{"compound": "pristine (100) surface of TiN", "system": "H2 adsorbed on a full inhibitor layer of iodoethane (bound by EtI → C2H5* + I*; 1.7 per nm²), 1.78 nm² cell", "method": "optB88-vdW//r2SCAN+rVV10", "remark": "r2SCAN+rVV10 missed its lab check on layers' densities and losses", "E_ads of the molecule (negative = bound) [eV]": -0.24}
{"compound": "non-crystalline SiO₂ with 4.1 surface OH groups per square nanometer", "system": "bis(cyclopentadienyl)dihydridomolybdenum adsorbed on a full inhibitor layer of acetic acid (bound by AcOH + OH* → C2H3O2* + H2O; 3.4 per nm²), less one molecule per cell,, 1.45 nm² cell", "method": "HSE06-D3(BJ)//r2SCAN+rVV10", "remark": "not checked against measurements; one patch of a glass that a learned potential made; the slab has a lower form", "E_ads of the molecule (negative = bound) [eV]": -0.69}
{"compound": "bare Cu(111) slab", "system": "(benzene)(1,3-cyclohexadiene)ruthenium adsorbed on a full inhibitor layer of butanethiol (bound by BuSH → C4H9S* + ½ H2; 6.1 per nm²), less one molecule per cell,, 1.48 nm² cell", "method": "r2SCAN+rVV10", "remark": "not checked against measurements", "E_ads of the molecule (negative = bound) [eV]": -0.61}
{"compound": "bare W(110) slab", "system": "trichloro(cyclopentadienyl)hafnium adsorbed on a full inhibitor layer of butanethiol (bound by BuSH → C4H9S* + ½ H2; 6.1 per nm²), less one molecule per cell,, 1.48 nm² cell", "method": "rev-vdW-DF2//r2SCAN+rVV10", "remark": "not checked against measurements; the reference layer relaxed to a lower form", "E_ads of the molecule (negative = bound) [eV]": -0.43}
{"compound": "bare Pt(111) slab", "system": "H2 adsorbed on a full inhibitor layer of acetylacetone (enol) (bound by Hacac → C5H7O2* + ½ H2; 2.4 per nm²), 1.67 nm² cell", "method": "r2SCAN+rVV10", "remark": "this method missed its lab check on layers' densities and losses", "E_ads of the molecule (negative = bound) [eV]": -0.06}
{"compound": "clean a-HfO₂ surface", "system": "tetrakis(dimethylamido)hafnium adsorbed on a full inhibitor layer of aniline (bound by aniline → C6H6N* + H*; 1.7 per nm²), less one molecule per cell,, 1.19 nm² cell", "method": "HSE06-D3(BJ)//r2SCAN+rVV10", "remark": "not checked against measurements; one patch of a glass that a learned potential made; the reference layer relaxed to a lower form", "E_ads of the molecule (negative = bound) [eV]": -3.33}
{"compound": "bare Mo(110)", "system": "H2 adsorbed on a full inhibitor layer of N,N-dimethylaniline (bound by PhNMe2 → C8H10N* + ½ H2; 2.0 per nm²), 1.54 nm² cell", "method": "rev-vdW-DF2//r2SCAN+rVV10", "remark": "r2SCAN+rVV10 missed its lab check on layers' densities and losses", "E_ads of the molecule (negative = bound) [eV]": -0.07}
{"compound": "bare Ru(0001) slab", "system": "Si(NCO)4 adsorbed on a full inhibitor layer of (dimethylamino)trimethylsilane (bound by SiMe3(NMe2) → SiC5H14N* + ½ H2; 1.9 per nm²), 1.57 nm² cell", "method": "optB88-vdW//r2SCAN+rVV10", "remark": "not checked against measurements", "E_ads of the molecule (negative = bound) [eV]": -0.65}
{"compound": "hydroxylated wurtzite ZnO(0001), with 5.6 bridging OH per nm²", "system": "MoCl5 adsorbed on a full inhibitor layer of aniline (bound by aniline + OH* → C6H6N* + H2O; 4.9 per nm²), less one molecule per cell,, 1.44 nm² cell", "method": "optB88-vdW//r2SCAN+rVV10", "remark": "not checked against measurements; the adsorbed precursor is ionized, so this holds only at about one per cell; the polar slab has an unscreened field", "E_ads of the molecule (negative = bound) [eV]": -1.11}
{"compound": "amorphous Si₃N₄ with surface densities of 4.3 NH₂ and 4.3 NH per nm²", "system": "triisobutylaluminium adsorbed, 2.33 nm² cell", "method": "HSE06-D3(BJ)//r2SCAN+rVV10", "remark": "not checked against measurements; one patch of a glass that a learned potential made; the slab has a lower form", "E_ads of the molecule (negative = bound) [eV]": -2.15}